Simulation summary

r²SCAN with semicore states run on amorphous ternary oxide containing indium and zinc in a mole ratio of 1 to 2, O atom (bonded to 2 In and 2 Zn at 1.92 to 2.25 Å), defect-free, quenched sample 6 (remark: such values missed their lab check; a learned potential made the glass; the sign means little, as η is near 1) finished: ¹⁷O QCC (C_Q) = 1.52 MHz
DFT-r2SCAN run on 4H-silicon carbide, Si-site Ga paired with antisite Si on the C sublattice, 4H polytype, charge 0, Cs symmetry, local vibrational mode: the 2nd highest of 2, in a phonon gap (remark: its lab check passed, but had no case like this) finished: Δω_harm (²⁸Si→³⁰Si at defect Si) = -9.5 1/cm, ²⁸Si→³⁰Si isotope shift of the harmonic frequency at one Si atom 2.15 Å from the defect's Si = -5.8 1/cm
r²SCAN on HSE06 geometries run on wurtzite gallium(III) nitride (No. 186), Ga-site Fe paired with N-site P, charge +1, spin 2, about C3v symmetry, nucleus: Ga with 4 N at 1.94 to 1.99 Å, 4.76 Å from the atom with the most spin (remark: may be spin-contaminated) finished: ⁶⁹Ga quadrupole coupling constant = 11.3 MHz, local spin population from Voronoi analysis = 0.002 electrons
transition-state theory on PBEsol run on a single Zn adatom at a close-packed step of Ta(110) (remark: the same calculation in r2SCAN+rVV10 missed its lab check on barriers) finished: single-path hop rate of a step-attached adatom along the step foot at 25 °C = 9.1e+07 s⁻¹, single-path hop rate of a step-attached adatom along the step foot at 100 °C = 6.8e+08 s⁻¹, single-path hop rate of a step-attached adatom along the step foot at 250 °C = 6.8e+09 s⁻¹, single-path hop rate of a step-attached adatom along the step foot at 400 °C = 2.4e+10 s⁻¹
r²SCAN+rVV10 run on BiSbTe₃ (No. 10), Sb-site Ta, an ordered alloy finished: Ta–Te nearest-neighbour bond length for charge +2 = 2.78 Å, off-center displacement of Ta (charge state +2) = 0.11 Å, Ta–Te nearest-neighbour bond length for charge +1 = 2.82 Å, off-center displacement of Ta (charge state +1) = 0.11 Å, Ta–Te nearest-neighbour bond length for charge 0 = 2.79 Å, off-center displacement of Ta (charge state 0) = 0.09 Å
DFT-r2SCAN run on zinc blende gallium(III) phosphide (No. 216), Ga-site Mg paired with a P-site vacancy, charge 0 (remark: the vacancy's electrons may be shared out unevenly) finished: average Bader charge of 2 Ga atoms 2.6 Å from the defect center = 0.41 e, average Bader charge of 3 P atoms 3.1 Å from the defect center = -1.03 e, Bader charge of one Ga atom 3.1 Å from the defect center = 0.68 e, average Bader charge of 4 P atoms 3.9 Å from the defect center = -0.79 e, average Bader charge of 2 P atoms 4.0 Å from the defect center = -0.79 e, average Bader charge of 2 Ga atoms 4.1 Å from the defect center = 0.79 e
r²SCAN on r²SCAN+rVV10 geometries run on vitreous WO₃, reaction W-O + HBr → W-Br + H-O of one molecule with one W-O bond, mean over 2 typical bonds (remark: barely checked against measurements; a learned potential made the glass; its cells are open ones, with large voids; probably about 0.2 eV too low, to judge by coupled cluster on molecules; the search is unsure in glasses with a metal; many such bonds gave no path; at some sites the attacked bond doesn't fully break) finished: E_TS (vs. free gas + empty glass) = 0.67 eV
rev-vdW-DF2 run on pristine Ru(0001) slab, band of the antisymmetric C-H stretch of CH2 bonded to C and three Ru (one mode per cell) at the reacting site after the step ZnEt2 → ZnEt* + Et*, 1.0 nm² cell (remark: such values missed their lab check in r2SCAN+rVV10; the product may have lower forms) finished: harmonic frequency ω = 2323 1/cm